First-principles data

1. ordered PbSe0.4Te0.6 (space group C2/m), +0.5% biaxial strain in the (001) plane: r2SCAN (remark: doubtful) CBM effective mass 0.16 m_0
2. ZrTi5N6 (space group C2/m), -1% biaxial strain in the (001) plane: SevenNet-l3i5 (machine-learned potential) average volume per atom 10 A^3/atom